Calculated properties

crystal & space group & case & functional & calculated band gap [eV] \\
\hline
AlB3N4 & P-6m2, No. 187 & at 8 gigapascals & r2SCAN & 0.00 \\